Relaxed structures from a DFT study of an O vacancy near the interface of SiO2 on Si3N4 (model 2)

They can include metastable forms and reference structures, such as a clean host or a free molecule. Learned potentials proposed many of the starting structures, and made any amorphous part.

A periodic cell (H17N81O71Si94, charge -2), relaxed in r2SCAN:
263
Lattice="11.3 0 0 0 11.3 0 -0.2279 0.9257 25.4412" pbc="T T T"
Si 1.529 0.66 0.124
O 9.873 2.147 0.08
O 3.12 3.38 0.119
O 10.507 9.257 0.095
H 6.326 5.03 0.369
N 7.258 5.183 0.737
H 2.44 9.19 0.667
O 10.702 6.551 0.81
O 2.921 0.936 0.945
Si 8.723 1.302 0.893
N 2.122 5.82 0.87
H 7.666 9.008 0.927
N 0.334 0.16 1.22
H 2.621 6.649 1.179
N 6.997 8.302 1.189
N 7.352 2.357 1.338
Si 0.243 9.706 1.28
Si 3.103 2.467 1.476
N 9.607 4.238 1.544
N 1.845 9.103 1.482
Si 7.327 6.636 1.64
Si 7.9 3.961 1.786
H 5.683 0.445 1.905
N 1.585 3.014 2.21
Si 1.749 4.828 2.225
Si 10.208 5.754 2.166
Si 6.02 1.793 2.402
N 9.227 0.858 2.496
N 4.502 2.741 2.479
N 5.849 6.681 2.469
Si 5.891 8.371 2.518
N 8.748 6.522 2.727
Si 10.811 0.206 2.755
N 10.809 9.782 2.809
N 4.338 8.939 2.916
N 0.383 5.569 3.041
Si 2.695 9.311 2.998
H 5.375 6.054 3.091
H 10.18 9.135 3.256
H 2.156 0.25 3.52
N 7.507 4.272 3.475
N 2.777 4.901 3.583
N 2.825 10.858 3.808
Si 1.12 2.479 3.891
Si 3.811 3.535 3.942
Si 8.474 1.246 4.01
N 6.809 1.759 3.966
N 0.307 0.954 4.085
N 1.977 8.214 4.123
N 6.503 8.945 4.07
Si 8.191 5.686 4.161
H 1.007 8.489 4.264
Si 1.23 5.096 4.509
N 2.672 2.436 4.602
Si 4.846 8.807 4.593
Si 6.729 3.359 4.728
N 0.35 3.652 4.895
N 9.211 2.447 5.045
N 5.072 3.788 5.063
N 9.593 5.474 5.179
N 7.034 6.447 5.179
N 4.284 7.217 5.163
N 8.87 11.278 5.171
Si 7.342 8.146 5.314
Si 3.375 11.158 5.439
Si 2.618 7.406 5.479
N 9.026 8.247 5.49
Si 10.082 3.852 5.628
Si 0.433 0.289 5.783
N 1.79 5.911 5.831
N 4.292 9.807 5.822
Si 9.482 9.851 5.931
N 11.224 9.922 5.859
Si 5.567 6.72 6.134
N 4.301 1.127 6.186
N 1.993 0.512 6.32
Si 9.235 1.275 6.298
Si 2.864 2.046 6.257
N 7.401 3.823 6.257
Si 9.602 6.797 6.367
N 6.27 8.25 6.683
Si 4.865 3.88 6.833
N 10.793 1.181 6.928
N 2.114 8.065 7.012
N 11.058 7.248 7.103
Si 0.57 8.829 7.073
N 3.204 3.484 7.175
Si 5.328 9.592 7.229
N 5.492 5.479 7.29
N 10.168 3.819 7.414
Si 7.235 5.185 7.379
Si 1.326 6.491 7.376
N 8.819 10.035 7.493
N 6.157 11.069 7.508
N 8.221 1.442 7.639
N 8.61 6.191 7.633
Si 5.041 1.087 7.725
Si 7.328 2.861 7.731
N 5.663 2.668 7.79
Si 7.723 11.158 8.137
Si 10.851 2.401 8.175
H 9.088 9.336 8.177
N 0.234 9.616 8.517
H 0.112 10.618 8.491
Si 9.292 4.858 8.596
N 1.126 2.726 8.657
Si 2.396 3.85 8.656
N 7.727 4.154 8.747
N 1.97 5.551 8.689
N 4.563 9.397 8.691
H 3.903 8.637 8.941
N 4.245 0.85 9.233
H 7.806 10.937 9.547
N 10.369 1.963 9.861
Si 4.521 10.573 9.922
N 10.084 5.221 10.037
Si -0.075 8.924 10.021
N 0.65 7.39 10.068
N 3.177 3.444 10.174
Si 2.123 6.561 10.151
N 3.343 7.7 10.207
Si 0.736 2.238 10.295
H 4.274 7.307 10.33
Si 3.505 1.758 10.524
N 9.674 8.135 10.517
H 7.023 8.059 10.627
N 1.884 1.127 10.794
Si 10.543 6.71 10.765
N 0.141 10.251 11.022
N 3.245 10.275 11.011
N 5.788 10.692 11.09
N 7.846 1.479 11.156
H 7.212 2.259 11.289
N 0.685 3.609 11.313
Si 9.475 1.929 11.407
Si 8.213 8.467 11.381
N 8.494 10.159 11.508
Si 2.288 4.076 11.575
Si 10.55 4.474 11.57
N 2.343 5.747 11.64
Si 1.716 10.864 11.561
Si 2.874 8.686 11.688
Si 7.265 11.283 11.733
N 4.428 1.609 12.009
Si 10.073 10.523 11.972
O 7.159 5.366 12.212
N 9.451 3.418 12.268
N 10.71 6.029 12.342
O 4.721 5.216 12.389
N 10.289 0.859 12.474
Si 5.043 11.362 12.503
Si 3.536 6.21 12.829
N 3.996 7.843 12.757
O 2.747 3.426 12.963
N 8.168 7.89 13.035
Si 5.952 4.562 13.295
N 1.529 11.3 13.315
N 6.585 11.393 13.339
Si 4.173 2.72 13.39
Si 7.636 6.268 13.476
O 4.061 10.581 13.517
N 10.336 9.923 13.556
O 7.098 3.383 13.735
H 4.149 8.271 13.66
Si 8.684 3.717 13.782
Si -0.107 11.421 13.801
Si 10.405 6.229 14.063
N 8.951 5.358 14.237
Si 9.149 8.872 14.158
O 2.993 5.854 14.341
Si 2.925 11.463 14.28
O 6.306 5.861 14.391
O 3.598 1.631 14.532
O 10.052 7.664 14.793
O 0.391 5.698 14.906
Si 6.951 10.978 14.949
O 9.25 2.715 14.967
O 8.117 9.801 15.06
O -0.123 0.616 15.314
Si 1.897 5.588 15.472
O 5.643 10.377 15.727
O 7.358 1.016 15.821
O 2.902 10.754 15.755
O 1.989 4.093 16.115
Si 8.461 2.118 16.25
Si 4.25 10.225 16.506
O 2.198 6.656 16.675
O 4 8.663 16.846
Si 11.011 0.788 16.895
O 7.891 3.423 17.099
O 9.494 1.262 17.198
O 0.599 2.06 17.321
O 3.16 2.076 17.32
Si 1.872 3.04 17.315
O 9.051 5.933 17.416
Si 3 7.672 17.631
O 10.704 8.079 17.583
O 0.172 10.691 17.618
Si 7.949 4.822 17.922
O 4.363 11.062 17.9
O 6.462 5.503 18.063
Si 10.13 6.746 18.317
Si 0.314 9.228 18.309
O 1.851 8.624 18.381
Si 3.811 1.154 18.454
O 4.03 6.79 18.591
O 1.808 3.835 18.73
O 0.117 5.856 18.773
O 5.014 2.044 19.078
Si 5.309 5.934 19.136
O 8.52 4.536 19.42
O 2.739 0.857 19.664
Si 0.877 4.739 19.67
O 9.419 7.261 19.702
O 4.725 4.574 19.821
O 10.921 9.408 19.799
O 8.81 2.092 20.121
Si 4.985 3.073 20.32
O 10.973 3.824 20.319
Si 9.364 3.62 20.43
O 6.05 6.735 20.359
O 1.933 5.388 20.728
Si 9.89 8.475 20.657
O 6.468 11.746 20.783
Si 7.507 1.68 20.992
O 6.457 2.944 21.012
Si 2.962 1.166 21.237
O 3.763 2.604 21.322
O 8.541 9.167 21.255
O 8.943 3.996 21.944
O 10.757 7.929 21.921
O 3.994 11.356 21.851
O 1.543 1.105 22.033
Si 2.681 6.019 22.037
Si 5.935 6.499 21.964
O 2.097 7.527 22.126
Si 5.582 11.325 22.112
O 4.305 6.256 22.185
O 8.184 1.308 22.429
O 6.109 9.854 22.4
Si 7.531 9.104 22.539
O 1.127 9.915 22.541
O 6.661 5.195 22.558
O 6.887 7.616 22.715
Si 0.829 8.341 22.672
Si 7.946 4.429 23.146
Si 0.808 11.394 23.094
O 2.167 5.051 23.23
O 5.888 0.944 23.441
O 10.496 11.539 23.353
O 8.394 9.82 23.745
Si 7.352 1.576 23.795
O 7.263 3.174 23.928
O 8.905 5.198 24.199
O 0.661 8.002 24.229
Si 9.368 10.963 24.429
O 1.047 2.836 24.535
O 1.52 11.617 24.546
Si 1.581 4.38 24.574
N 0.171 5.274 25.05
N 8.263 12.208 25.113
Si 9.881 4.679 25.414
Si 0.463 6.949 25.409

A periodic cell (H17N81O71Si94, charge -2), relaxed in r2SCAN:
263
Lattice="11.3 0 0 0 11.3 0 -0.2279 0.9257 25.4412" pbc="T T T"
Si 1.511 0.649 0.129
O 9.853 2.125 0.088
O 3.1 3.373 0.125
O 10.484 9.251 0.102
H 6.307 5.006 0.372
N 7.237 5.16 0.745
H 2.424 9.183 0.668
N 2.085 5.818 0.844
O 10.664 6.537 0.803
O 2.908 0.92 0.944
Si 8.701 1.279 0.895
H 7.645 8.988 0.92
N 0.32 0.145 1.229
H 2.582 6.648 1.153
N 6.979 8.282 1.191
N 7.334 2.336 1.346
Si 0.226 9.692 1.283
Si 3.088 2.451 1.475
N 9.586 4.217 1.548
N 1.829 9.087 1.483
Si 7.307 6.616 1.642
Si 7.882 3.94 1.792
H 5.666 0.423 1.916
N 1.565 2.996 2.203
Si 1.729 4.814 2.199
Si 10.186 5.737 2.159
Si 6.003 1.773 2.407
N 9.207 0.832 2.501
N 4.488 2.724 2.478
N 5.832 6.664 2.474
Si 5.875 8.354 2.518
N 8.73 6.506 2.73
Si 10.794 0.187 2.761
N 10.8 9.762 2.819
N 4.322 8.92 2.921
N 0.366 5.556 3.024
Si 2.679 9.296 2.998
H 5.357 6.038 3.095
H 10.156 9.119 3.252
H 2.151 0.24 3.517
N 7.499 4.252 3.483
N 2.762 4.888 3.558
N 2.816 10.844 3.805
Si 1.1 2.46 3.883
Si 3.796 3.524 3.932
Si 8.456 1.224 4.014
N 6.793 1.74 3.974
N 0.292 0.933 4.092
N 1.961 8.211 4.133
N 6.489 8.929 4.07
Si 8.182 5.669 4.163
H 0.994 8.495 4.283
Si 1.214 5.081 4.483
N 2.654 2.426 4.591
Si 4.832 8.785 4.597
Si 6.718 3.341 4.733
N 0.333 3.64 4.88
N 9.194 2.436 5.043
N 5.058 3.773 5.059
N 9.582 5.469 5.19
N 7.024 6.429 5.175
N 4.27 7.194 5.165
N 8.858 11.257 5.186
Si 7.333 8.125 5.309
Si 3.361 11.134 5.436
Si 2.606 7.396 5.481
N 9.014 8.239 5.52
Si 10.071 3.843 5.622
Si 0.421 0.269 5.793
N 1.771 5.895 5.806
N 4.267 9.778 5.831
N 11.214 9.902 5.912
Si 9.47 9.84 5.974
Si 5.558 6.695 6.13
N 4.289 1.111 6.168
Si 2.852 2.028 6.239
N 1.985 0.496 6.318
Si 9.221 1.265 6.296
N 7.378 3.808 6.27
Si 9.586 6.785 6.392
N 6.262 8.223 6.673
Si 4.859 3.857 6.829
N 10.78 1.173 6.919
N 2.097 8.027 7.027
Si 0.559 8.811 7.131
N 3.193 3.466 7.157
N 11.043 7.218 7.152
Si 5.34 9.569 7.215
N 5.482 5.458 7.293
Si 1.3 6.453 7.343
N 10.171 3.819 7.408
Si 7.226 5.169 7.395
N 6.159 11.053 7.427
N 8.823 10.04 7.546
N 8.208 1.439 7.632
Si 5.039 1.048 7.698
Si 7.311 2.848 7.746
N 8.594 6.177 7.654
N 5.642 2.638 7.801
Si 7.693 11.163 8.123
Si 10.838 2.392 8.155
H 9.188 9.419 8.26
N 1.121 2.669 8.64
Si 2.383 3.783 8.64
Si 9.304 4.843 8.604
N 0.201 9.543 8.593
H 0.018 10.536 8.585
N 1.878 5.484 8.664
N 4.656 9.328 8.713
N 7.729 4.138 8.759
H 4.252 8.407 8.969
N 4.266 0.753 9.221
H 7.66 11.045 9.542
N 10.336 1.963 9.823
Si 4.526 10.493 9.943
N 10.157 5.244 10.016
N 3.235 3.391 10.127
Si 2.279 6.378 10.091
N 3.775 7.253 10.086
Si 0.099 8.826 10.145
Si 0.709 2.174 10.272
H 4.616 6.796 10.421
N 1.421 7.815 10.388
H 7.185 8.475 10.445
Si 3.577 1.718 10.497
N 9.839 8.119 10.495
N 1.93 1.109 10.709
N 3.11 10.046 10.912
Si 9.709 6.536 11.048
Si 2.939 8.378 11.139
N 5.805 10.636 11.109
N 0.27 10.168 11.153
N 7.816 1.602 11.263
N 0.739 3.519 11.3
Si 8.366 8.709 11.274
N 8.675 10.398 11.329
Si 9.466 2.053 11.393
H 7.198 2.364 11.541
O 8.123 6.373 11.508
Si 1.757 10.958 11.538
Si 2.361 3.931 11.579
Si 10.726 4.513 11.566
N 2.336 5.588 11.592
Si 7.306 11.336 11.712
N 4.396 1.481 11.998
Si 10.188 10.7 11.979
N 9.463 3.568 12.203
N 10.502 1.055 12.362
N 10.769 6.066 12.36
Si 5.1 11.319 12.534
N 3.216 7.862 12.729
O 4.614 5.314 12.776
Si 3.272 6.165 12.926
O 2.762 3.268 12.96
N 8.308 8.328 12.968
O 6.939 4.057 13.188
Si 7.773 6.678 13.151
N 1.595 11.249 13.267
N 6.646 11.346 13.339
H 3.64 8.506 13.38
Si 4.225 2.616 13.512
O 4.093 10.47 13.465
Si 8.487 3.997 13.583
N 10.309 10.256 13.638
O 6.346 6.573 13.776
Si -0.001 11.651 13.781
Si 5.657 4.888 14.104
N 8.833 5.612 14.08
Si 10.365 6.335 14.075
Si 9.214 9.109 14.203
Si 2.958 11.331 14.275
O 2.625 5.821 14.37
O 3.546 1.483 14.593
O 10.135 7.843 14.707
O 8.839 2.893 14.767
Si 6.932 10.995 14.991
O 0.145 5.69 15.099
O 8.18 9.929 15.205
O 0.117 0.955 15.259
Si 1.677 5.561 15.605
O 5.631 10.315 15.714
O 2.886 10.545 15.703
O 7.16 1.102 15.814
Si 8.285 2.221 16.129
O 1.767 4.059 16.214
Si 4.245 10.139 16.506
Si 10.962 0.87 16.811
O 2.104 6.634 16.76
O 9.418 1.313 16.897
O 4.018 8.591 16.913
O 7.828 3.454 17.119
O 3.012 2.021 17.331
Si 1.75 3.012 17.422
O 8.996 5.944 17.399
O 0.037 10.692 17.437
O 10.666 8.065 17.533
O 0.451 2.062 17.55
Si 2.937 7.667 17.673
Si 7.877 4.859 17.924
O 4.321 11.053 17.853
O 6.402 5.548 18.094
Si 0.236 9.267 18.215
Si 10.089 6.747 18.29
O 1.786 8.694 18.332
Si 3.75 1.126 18.434
O 3.927 6.79 18.677
O 1.79 3.828 18.823
O 0.066 5.845 18.765
O 4.94 2.049 19.04
Si 5.24 5.945 19.163
O 8.469 4.565 19.42
O 2.716 0.795 19.67
Si 0.825 4.759 19.704
O 9.383 7.292 19.664
O 10.838 9.479 19.704
O 4.67 4.573 19.838
O 8.761 2.106 20.103
Si 4.93 3.063 20.296
O 10.915 3.852 20.347
Si 9.306 3.639 20.423
O 5.997 6.739 20.384
Si 9.861 8.518 20.598
O 1.864 5.437 20.759
O 6.422 11.748 20.778
Si 7.462 1.684 20.979
O 6.405 2.94 20.989
Si 2.931 1.14 21.235
O 8.52 9.184 21.242
O 3.724 2.579 21.309
O 10.767 7.96 21.829
O 8.88 3.992 21.942
O 3.96 11.337 21.871
O 1.513 1.105 22.035
Si 5.902 6.499 21.984
Si 2.653 6.033 22.058
Si 5.551 11.316 22.113
O 4.276 6.255 22.217
O 2.098 7.549 22.168
O 8.146 1.31 22.416
O 6.092 9.848 22.396
Si 7.516 9.1 22.529
O 1.103 9.922 22.546
O 6.614 5.192 22.591
O 6.879 7.611 22.716
Si 0.799 8.349 22.652
Si 0.782 11.397 23.097
Si 7.904 4.421 23.157
O 2.14 5.049 23.241
O 5.861 0.929 23.445
O 10.471 11.541 23.361
O 8.38 9.81 23.741
Si 7.324 1.565 23.791
O 7.23 3.16 23.941
O 8.877 5.178 24.206
O 0.564 7.984 24.196
Si 9.346 10.952 24.43
O 1.028 2.826 24.543
Si 1.559 4.371 24.578
O 1.496 11.608 24.551
N 0.143 5.256 25.055
N 8.238 12.193 25.11
Si 9.856 4.657 25.416
Si 0.418 6.938 25.39

A periodic cell (H17N81O71Si94), relaxed in r2SCAN:
263
Lattice="11.3 0 0 0 11.3 0 -0.2279 0.9257 25.4412" pbc="T T T"
Si 1.509 0.655 0.135
O 9.859 2.138 0.092
O 3.105 3.384 0.115
O 10.481 9.254 0.104
H 6.31 5.018 0.365
N 7.238 5.17 0.746
H 2.417 9.153 0.673
O 10.674 6.548 0.816
Si 8.709 1.287 0.892
N 2.093 5.822 0.862
H 7.628 9 0.926
O 2.903 0.93 0.967
N 0.321 0.148 1.235
H 2.607 6.644 1.165
N 6.973 8.289 1.208
N 7.338 2.343 1.344
Si 0.219 9.694 1.286
Si 3.088 2.472 1.463
N 1.821 9.086 1.49
N 9.587 4.227 1.553
Si 7.308 6.623 1.645
Si 7.883 3.947 1.787
H 5.659 0.431 1.905
N 1.566 3.003 2.207
Si 1.726 4.82 2.209
Si 10.185 5.746 2.165
Si 6.004 1.78 2.393
N 9.209 0.835 2.501
N 4.485 2.731 2.475
N 5.846 6.659 2.5
Si 5.864 8.347 2.528
N 8.727 6.512 2.741
Si 10.797 0.185 2.764
N 10.793 9.761 2.825
N 4.303 8.9 2.917
N 0.362 5.558 3.04
Si 2.666 9.304 2.998
H 5.346 6.016 3.082
H 10.115 9.126 3.217
H 2.665 0.371 3.259
N 7.489 4.255 3.485
N 2.757 4.889 3.576
N 2.807 10.849 3.817
Si 1.097 2.447 3.879
Si 3.791 3.523 3.927
Si 8.45 1.226 4.003
N 6.785 1.738 3.969
N 0.268 0.938 4.106
N 6.461 8.929 4.093
Si 8.164 5.673 4.162
N 1.946 8.276 4.181
H 0.983 8.575 4.324
Si 1.21 5.08 4.488
N 2.658 2.406 4.583
Si 4.8 8.795 4.595
Si 6.709 3.336 4.722
N 0.342 3.633 4.898
N 9.177 2.439 5.054
N 5.049 3.765 5.061
N 9.562 5.459 5.2
N 7.01 6.421 5.21
N 4.242 7.21 5.189
N 8.836 11.259 5.188
Si 7.307 8.127 5.327
Si 3.337 11.138 5.448
Si 2.582 7.423 5.504
N 8.991 8.235 5.523
Si 10.071 3.837 5.613
Si 0.412 0.268 5.777
N 1.748 5.916 5.81
N 4.242 9.78 5.853
N 11.193 9.903 5.932
Si 9.449 9.838 5.957
Si 5.531 6.703 6.143
N 4.272 1.111 6.191
Si 2.835 2.03 6.232
N 1.966 0.502 6.341
Si 9.199 1.262 6.295
N 7.349 3.797 6.276
Si 9.559 6.781 6.383
N 6.245 8.225 6.707
Si 4.854 3.862 6.819
N 10.76 1.157 6.921
N 3.179 3.479 7.147
N 2.057 8.037 7.066
N 11.002 7.217 7.167
Si 0.512 8.814 7.154
Si 5.318 9.573 7.223
N 5.455 5.461 7.305
Si 1.254 6.465 7.329
N 10.164 3.808 7.422
Si 7.201 5.173 7.371
N 8.789 10.025 7.53
N 6.133 11.056 7.484
Si 5.027 1.061 7.707
N 8.195 1.433 7.652
Si 7.29 2.845 7.746
N 8.575 6.174 7.658
N 5.618 2.647 7.826
Si 10.832 2.369 8.135
Si 7.688 11.153 8.134
H 9.079 9.336 8.213
N 1.123 2.656 8.631
Si 2.357 3.806 8.601
Si 9.272 4.832 8.58
N 0.108 9.524 8.629
H 11.131 10.496 8.59
N 1.812 5.487 8.668
N 4.614 9.354 8.73
N 7.702 4.137 8.762
H 4.142 8.462 8.936
N 4.258 0.787 9.264
H 7.694 10.969 9.555
N 10.368 1.897 9.831
N 10.091 5.233 10.027
Si 4.492 10.515 9.953
N 3.213 3.437 10.122
Si 2.199 6.407 10.067
N 3.691 7.272 10.068
Si 0.727 2.163 10.24
Si 0.017 8.826 10.179
H 4.571 6.833 10.302
N 1.355 7.837 10.424
Si 3.578 1.779 10.486
N 9.748 8.1 10.622
H 7.062 8.391 10.607
N 1.957 1.149 10.781
N 3.078 10.072 10.939
Si 9.621 6.489 11.081
Si 2.891 8.404 11.121
N 5.757 10.699 11.147
N 7.847 1.554 11.193
N 0.235 10.176 11.185
H 7.233 2.347 11.338
N 0.711 3.505 11.277
Si 9.498 1.978 11.373
Si 8.258 8.645 11.406
Si 2.294 3.977 11.518
Si 10.696 4.492 11.528
N 8.604 10.314 11.466
N 2.238 5.624 11.594
O 8.043 6.259 11.625
Si 1.723 10.977 11.565
Si 7.29 11.342 11.722
N 4.461 1.638 12.036
Si 10.145 10.624 12.045
N 9.495 3.493 12.191
N 10.416 0.975 12.44
O 4.641 5.349 12.38
N 10.709 6.023 12.361
Si 5.114 11.397 12.573
N 3.249 7.868 12.706
Si 3.276 6.182 12.831
O 2.719 3.394 12.955
O 7.011 3.753 13.116
N 8.148 8.211 13.121
Si 7.766 6.524 13.275
N 1.581 11.308 13.312
Si 4.09 2.671 13.412
Si 5.651 4.599 13.428
H 3.579 8.511 13.409
N 6.645 11.424 13.371
O 4.066 10.575 13.469
Si 8.592 3.85 13.589
N 10.327 10.127 13.682
Si -0.049 11.587 13.833
O 6.336 6.059 13.921
N 8.858 5.466 14.139
Si 10.391 6.261 14.072
Si 9.178 9.034 14.276
Si 2.954 11.427 14.304
O 2.922 5.738 14.359
O 3.649 1.602 14.569
O 10.076 7.733 14.745
O 8.883 2.78 14.783
O 0.328 5.688 14.942
Si 6.936 11.022 15.021
O 8.17 9.938 15.231
O 0.049 0.911 15.294
Si 1.826 5.554 15.541
O 5.617 10.351 15.701
O 2.908 10.706 15.746
O 7.163 1.116 15.865
Si 8.318 2.202 16.198
O 1.895 4.059 16.163
Si 4.251 10.198 16.538
O 2.183 6.659 16.671
Si 10.975 0.875 16.872
O 3.996 8.639 16.852
O 9.426 1.317 16.998
O 7.832 3.509 17.062
O 3.045 2.019 17.32
Si 1.8 3.036 17.408
O 9.022 5.965 17.398
O 0.479 2.116 17.5
O 10.676 8.092 17.534
O 0.077 10.714 17.492
Si 2.962 7.687 17.652
Si 7.91 4.884 17.943
O 4.353 11.071 17.894
O 6.419 5.559 18.057
Si 10.116 6.768 18.303
O 1.804 8.68 18.32
Si 0.255 9.271 18.252
Si 3.768 1.15 18.467
O 3.975 6.81 18.617
O 0.105 5.867 18.734
O 1.825 3.874 18.784
O 4.957 2.083 19.037
Si 5.269 5.962 19.162
O 8.492 4.565 19.416
O 2.715 0.837 19.677
Si 0.853 4.783 19.695
O 9.412 7.291 19.677
O 10.868 9.467 19.733
O 4.69 4.59 19.81
O 8.78 2.119 20.099
Si 4.952 3.087 20.309
O 10.941 3.866 20.314
Si 9.335 3.643 20.433
O 6.023 6.753 20.372
Si 9.879 8.513 20.632
O 1.893 5.457 20.741
O 6.431 11.773 20.767
Si 7.48 1.698 20.981
O 6.432 2.966 20.979
O 8.533 9.182 21.247
Si 2.94 1.166 21.253
O 3.739 2.607 21.308
O 8.913 4.009 21.942
O 10.783 7.954 21.856
O 3.973 11.358 21.858
O 1.522 1.123 22.046
Si 5.918 6.511 21.983
Si 2.666 6.043 22.063
Si 5.564 11.332 22.107
O 4.292 6.257 22.196
O 2.112 7.557 22.174
O 8.162 1.325 22.413
O 6.101 9.861 22.373
Si 7.521 9.113 22.533
O 1.112 9.934 22.543
O 6.642 5.202 22.565
O 6.88 7.625 22.718
Si 0.819 8.361 22.672
Si 0.79 11.407 23.106
Si 7.924 4.435 23.156
O 2.141 5.05 23.229
O 5.873 0.945 23.436
O 10.478 11.549 23.364
O 8.379 9.824 23.741
Si 7.336 1.579 23.789
O 7.244 3.176 23.932
O 8.887 5.194 24.208
O 0.594 8.006 24.218
Si 9.35 10.962 24.432
O 1.032 2.833 24.551
Si 1.559 4.38 24.573
O 1.504 11.616 24.558
N 0.15 5.27 25.059
N 8.244 12.205 25.109
Si 9.863 4.67 25.42
Si 0.429 6.952 25.403
